Computed values

crystal & symmetry & case & method & remark & result \\
\hline
Nb5S2Se2 & C2/m, monoclinic & pair: S Se & a learned potential & - & ML-potential energy change for the most favourable interchange of two atoms (ML-relaxed cells, not DFT-relaxed) 0.15 eV; lowest alternative site-ordering energy with the crystal as zero, by MLIP on cells optimised with the MLIP and not DFT (smallest cells, or any cell when clearly below zero) 11 meV/atom \\
Zr3PtC & Pnma & (100) surface & r²SCAN+rVV10 & - & E_surf 2.35 J m⁻² \\
ZnIn2SnSb4 & I-42m & - & r²SCAN with spin-orbit coupling & - & electronic band gap (r2SCAN meta-GGA, SOC included) 0.10 eV \\
ordered Hg0.5Cd0.5Te & P-4m2, tetragonal & - & r²SCAN+rVV10 & - & equilibrium crystal shape (ECS) elongation 1; ECS flatness 1.33; area fraction of the dominant facet family in the Wulff shape 34 %; surface energy weighted by Wulff facet area fractions 0.296 J m⁻²; E_form (5 nm NP) -0.249 eV/atom; equilibrium morphology sphericity 0.91 \\
Al2CTe & I-42d, tetragonal & - & r²SCAN & - & modulus of rigidity (G) 60 GPa; elastic modulus (E) 148 GPa \\
NbS4W & Pm, monoclinic & - & rev-vdW-DF2 & - & magnetic moment per atom 0.00 μ_B/atom \\
(3 1 0) ordered Hf0.5Zr0.5Tc surface & Fm-3m, cubic & - & r²SCAN & - & E_surf 2.67 J m⁻² \\
LuAlO3 & Pnma & - & HSE06 & - & computed direct gap Eg^dir 7.72 eV \\
Ni7Ru & Fm-3m & interstitial He & r²SCAN & - & change in total magnetization of the cell upon insertion of one He atom 0.10 Bohr magnetons \\
Zr6Sb2N & C2/m & (101) surface & r²SCAN & - & E_surf 1.71 J m⁻² \\
(0 1 0) CuRh2Zn3 surface & Cmmm, orthorhombic & - & r²SCAN+rVV10 & - & workfunction 4.84 eV \\
(1 0 -1) C5Ta2Zr4 surface & C2/m, monoclinic & - & r²SCAN & - & E_surf 1.99 J m⁻² \\
LaNi5Ge3 & Cmcm & - & PBEsol & - & bulk modulus K 150 GPa \\
AlTa11N12 & R32 & - & r²SCAN & the magnetic order is undecided & magnetic moment per atom 0.05 μ_B/atom \\
MgZr2 & R-3m, rhombohedral & - & r²SCAN+rVV10 & - & modulus of rigidity (G) 45 GPa; elastic modulus (E) 112 GPa \\
F6Hg3O2Sn & P-3m1, trigonal & - & HSE06+D3 & - & computed direct gap Eg^dir 3.45 eV; computed band gap with SOC 3.30 eV; density ρ 6.75 g/cc; energy relative to the most stable decomposition products -73 meV/atom \\